{"formula": "Nb2VB6", "sg": "R-3m", "xc": "WC", "remark": "doubtful: it includes the strain energy of another functional's geometry", "energy of mixing from NbB2 and VB2 in the P6/mmm structure [meV/atom]": 29.95}